First-principles data

| crystal | case | theory | remark | result |
|---|---|---|---|---|
| the aqueous cleavage of the Ge-O bond of GeH2(SiH3)-OH (a cluster model of SiGe) by HCl | 3 further explicit waters, etchant at 1 mol/L, its parts already together, associative path | PBE0-D3(BJ)/SMD//B3LYP-D4 | this method missed its lab check; the change with temperature is unreliable | log₁₀(k_TST/s⁻¹) per bond (80 °C, [preassociated etchant] = 1 M) 7.9 |
| the aqueous cleavage of the Si-O bond of Si(OPO(OH)2)(OSiH3)2-OSiH3 (a cluster model of SiO2) by HF2⁻ | 3 further explicit waters, etchant at 1 mol/L, associative path | r2SCAN-D4/SMD//B3LYP-D4 | this method missed its lab check; the change with temperature is unreliable | log10(k_Eyring/s⁻¹) per bond at 80 °C with 1 mol/L etchant 8.7 |
| Ga-P bond breaking by acid hydrolysis (H₃O⁺, aqueous) in the GaCl₂(H₂O)-PH₂ cluster model of GaP | hydrolysis in 1 M etchant with 3 extra explicit solvent waters | PBE0-D3(BJ)/SMD//B3LYP-D4 | this method missed its lab check; the change with temperature is unreliable; the metal has fewer neighbors than in many solids, so may react far more easily than its film; the metal may hold too few waters; ωB97M-V's barriers on metals are below measured ones | log10(k_Eyring/s⁻¹) per bond at 80 °C with 1 mol/L etchant 4.6; log10(k_Eyring/s⁻¹) per bond at 160 °C with 1 mol/L etchant 4.2 |
| the aqueous cleavage of the Si-H bond of Si(GeH3)2(SiH3)-H (a cluster model of SiGe) by F⁻ | 3 further explicit waters, etchant at 1 mol/L, associative path | r2SCAN-D4/SMD//B3LYP-D4 | this method missed its lab check; the change with temperature is unreliable | log10(k_Eyring/s⁻¹) per bond at 80 °C with 1 mol/L etchant -5.5 |
| the aqueous cleavage of the Si-O bond of Si(OSiH3)(OH)2-OSiH3 (a cluster model of SiO2) by HF | 1 further explicit water, etchant at 1 mol/L, associative path | DLPNO-CCSD(T)/CBS//B3LYP-D4 plus ωB97M-V/SMD solvation | this method missed its lab check; the change with temperature is unreliable | log10(k_Eyring/s⁻¹) per bond at 80 °C with 1 mol/L etchant -1.7 |
| peracetic acid (PAA) oxidation of the Si–Si bond of the Si model cluster SiH(OH)₂–SiH₃ in aqueous solution | 3 extra explicit H2O, [etchant] = 1 M, multistep oxidation pathway | r2SCAN-D4/SMD//B3LYP-D4 | this method missed its lab check; the change with temperature is unreliable | log10(k_Eyring/s⁻¹) per bond at 80 °C with 1 mol/L etchant 4.2 |
| Si nitride Si-N scission by H₃PO₄ (Si(NH₂)₂F-NHSiH₃ cluster, aqueous phase) | 2 additional explicit water molecules, 1 M etchant, associative mechanism | r2SCAN-D4/SMD//B3LYP-D4 | this method missed its lab check; the change with temperature is unreliable; probably overstates the barrier, as another protonated group would leave first; ωB97M-V's Si-N barriers are far below those from measured etch rates | log10(k_Eyring/s⁻¹) per bond at 80 °C with 1 mol/L etchant 9.6; log10(k_Eyring/s⁻¹) per bond at 160 °C with 1 mol/L etchant 9.9 |
| oxidation of the Si–H bond in SiHF₂-H by peracetic acid in aqueous solution | 3 extra explicit H2O, [etchant] = 1 M, multistep oxidation pathway | LC-ωPBE-D3(BJ)/SMD//B3LYP-D4 | this method missed its lab check; the change with temperature is unreliable | log10(k_Eyring/s⁻¹) per bond at 80 °C with 1 mol/L etchant -2.8 |
| attack of aqueous HF on SiH(GeH₃)F–H (molecular model of SiGe) with Si–H bond rupture | 3 additional explicit water molecules, 1 M etchant, associative mechanism | LC-ωPBE-D3(BJ)/SMD//B3LYP-D4 | this method missed its lab check; the change with temperature is unreliable | log10(k_Eyring/s⁻¹) per bond at 80 °C with 1 mol/L etchant 1.8 |
| the aqueous cleavage of the Si-N bond of Si(NH2)3-N(SiH3)2 (a cluster model of silicon nitride) by water | 3 further explicit waters, in pure water, associative path | DLPNO-CCSD(T)/CBS//B3LYP-D4 plus ωB97M-V/SMD solvation | this method missed its lab check; the change with temperature is unreliable; probably overstates the barrier, as another protonated group would leave first; ωB97M-V's Si-N barriers are far below those from measured etch rates | log₁₀(k_TST/s⁻¹) per bond (pure H₂O, 80 °C) -2.2; log₁₀(k_TST/s⁻¹) per bond (pure H₂O, 160 °C) -1.0 |
| reaction of SiF₃-N(SiH₃)₂ (Si3N4 cluster model) with two HF in water to break the Si–N bond | microsolvated by 3 additional H2O, c(preassociated etchant) = 1 mol/L, associative path | ωB97M-V/C-PCM//B3LYP-D4 | this method missed its lab check; the change with temperature is unreliable; ωB97M-V's Si-N barriers are far below those from measured etch rates | log₁₀(k_TST/s⁻¹) per bond (80 °C, [preassociated etchant] = 1 M) 3.6 |
| the aqueous cleavage of the Si-Ge bond of SiH3-GeH3 (a cluster model of SiGe) by OH⁻ | 3 further explicit waters, etchant at 1 mol/L, associative path | r2SCAN-D4/SMD//B3LYP-D4 | this method missed its lab check; the change with temperature is unreliable; ωB97M-V's barriers for Ge and SiGe are far above those from measured etch rates | log10(k_Eyring/s⁻¹) per bond at 80 °C with 1 mol/L etchant 3.7 |
| aqueous cleavage of the Ge-H bond of GeH(GeH3)2-H (a cluster model of germanium) by HF with HCl | 3 extra explicit H2O, [preassociated etchant] = 1 M, direct route, no adduct | LC-ωPBE-D3(BJ)/SMD//B3LYP-D4 | this method missed its lab check; the change with temperature is unreliable; ωB97M-V's barriers for Ge and SiGe are far above those from measured etch rates | log₁₀(k_TST/s⁻¹) per bond (80 °C, [preassociated etchant] = 1 M) -7.2 |
| breaking of the Si–C bond in Si(CH₂SiH₃)(OH)₂-CH₂SiH₃ (model cluster for SiC or SiCO) by aqueous HF | dissociative mechanism, 3 additional explicit waters, etchant concentration 1 mol/L | r2SCAN-D4/SMD//B3LYP-D4 | this method missed its lab check; the change with temperature is unreliable | log10(k_Eyring/s⁻¹) per bond at 80 °C with 1 mol/L etchant -8.1 |
| Ge–O bond cleavage in Ge(OH)₂F-OSiH₃ (a cluster model of SiGe oxide) by aqueous OH⁻ | 3 additional explicit water molecules, 1 M etchant, associative mechanism | LC-ωPBE-D3(BJ)/SMD//B3LYP-D4 | this method missed its lab check; the change with temperature is unreliable | log10(k_Eyring/s⁻¹) per bond at 80 °C with 1 mol/L etchant 5.5 |
| acid hydrolysis of the Si–N bond in the silicon nitride cluster model Si(NH₂)₃-NHSi(NH₂)₃ by H₃O⁺ in aqueous solution | 3 additional explicit water molecules, 1 M etchant, associative mechanism | PBE0-D3(BJ)/SMD//B3LYP-D4 | this method missed its lab check; the change with temperature is unreliable; probably overstates the barrier, as another protonated group would leave first; another path, with a much lower barrier, may be taken instead; ωB97M-V's Si-N barriers are far below those from measured etch rates | log10(k_Eyring/s⁻¹) per bond at 80 °C with 1 mol/L etchant 4.6; log10(k_Eyring/s⁻¹) per bond at 160 °C with 1 mol/L etchant 6.2 |
| rupture of the Ge–H bond in Ge(GeH₃)₂(OH)-H (a cluster representing germanium) on reaction with HF₂⁻ in aqueous medium | 3 additional explicit water molecules, 1 M etchant, associative mechanism | r2SCAN-D4/SMD//B3LYP-D4 | this method missed its lab check; the change with temperature is unreliable; ωB97M-V's barriers for Ge and SiGe are far above those from measured etch rates | log10(k_Eyring/s⁻¹) per bond at 80 °C with 1 mol/L etchant -3.4 |
| water attack facilitated by H₂SO₄(aq) on the SiN_x model cluster SiF₃-N(SiH₃)₂ with rupture of the Si–N bond | microsolvated by 3 additional H2O, c(preassociated etchant) = 1 mol/L, associative path | LC-ωPBE-D3(BJ)/SMD//B3LYP-D4 | this method missed its lab check; the change with temperature is unreliable; ωB97M-V's Si-N barriers are far below those from measured etch rates | log₁₀(k_TST/s⁻¹) per bond (80 °C, [preassociated etchant] = 1 M) 4.6; log₁₀(k_TST/s⁻¹) per bond (160 °C, [preassociated etchant] = 1 M) 4.3 |
| aqueous-phase Si–Ge bond scission in the SiGe model cluster Si(GeH₃)(OH)₂-GeH₃ by H2O with the assistance of F⁻ | adduct-free direct pathway, 1 M etchant, 3 added explicit waters | LC-ωPBE-D3(BJ)/SMD//B3LYP-D4 | this method missed its lab check; the change with temperature is unreliable; ωB97M-V's barriers for Ge and SiGe are far above those from measured etch rates | log10(k_Eyring/s⁻¹) per bond at 80 °C with 1 mol/L etchant -0.4 |
| cleavage of the Ga–P bond by aqueous OH⁻ in the Ga(OH)₂(H₂O)-PH₂ cluster model of GaP | hydrolysis in 1 M etchant with 2 extra explicit solvent waters | PBE0-D3(BJ)/SMD//B3LYP-D4 | this method missed its lab check; the change with temperature is unreliable; the metal has fewer neighbors than in many solids, so may react far more easily than its film; the metal may hold too few waters; ωB97M-V's barriers on metals are below measured ones | log10(k_Eyring/s⁻¹) per bond at 80 °C with 1 mol/L etchant -1.4 |
| nucleophilic cleavage of the Ge–H bond in GeH(GeH₃)F–H (a cluster model for Ge) by the F⁻ anion in aqueous media | 3 additional explicit water molecules, 1 M etchant, associative mechanism | r2SCAN-D4/SMD//B3LYP-D4 | this method missed its lab check; the change with temperature is unreliable; a lower path may exist; ωB97M-V's barriers for Ge and SiGe are far above those from measured etch rates | log10(k_Eyring/s⁻¹) per bond at 80 °C with 1 mol/L etchant -9.4 |
| the aqueous cleavage of the Hf-N bond of Hf(OH)3-NHHf(OH)3 (a cluster model of the oxidised surface of a nitride of Hf) by HCl | 3 further explicit waters, etchant at 1 mol/L, its parts already together, a path on which the metal first binds the new group | ωB97M-V/C-PCM//B3LYP-D4 | this method missed its lab check; the change with temperature is unreliable; the metal has fewer neighbors than in many solids, so may react far more easily than its film; the metal may hold too few waters; ωB97M-V's barriers on metals are below measured ones; forms with a further bridge, which can be much lower, were left out | log₁₀(k_TST/s⁻¹) per bond (80 °C, [preassociated etchant] = 1 M) 1.4 |
| hydrolysis of the Si–Ge bond in the SiGe cluster model Si(GeH₃)F₂-GeH₃ by H2O in aqueous solution | 3 additional explicit water molecules, pure water, associative mechanism | LC-ωPBE-D3(BJ)/SMD//B3LYP-D4 | this method missed its lab check; the change with temperature is unreliable; ωB97M-V's barriers for Ge and SiGe are far above those from measured etch rates | log₁₀(k_TST/s⁻¹) per bond (pure H₂O, 80 °C) 0.1; log₁₀(k_TST/s⁻¹) per bond (pure H₂O, 160 °C) 0.9 |
| Si–O bond cleavage in Si(OSiH₃)₂F-OSiH₃ (a cluster model of SiO₂) by H₂SO₄ in aqueous solution | microsolvated by 3 additional H2O, c(preassociated etchant) = 1 mol/L, associative path | ωB97M-V/C-PCM//B3LYP-D4 | this method missed its lab check; the change with temperature is unreliable | log₁₀(k_TST/s⁻¹) per bond (80 °C, [preassociated etchant] = 1 M) -0.4; log₁₀(k_TST/s⁻¹) per bond (160 °C, [preassociated etchant] = 1 M) 0.1 |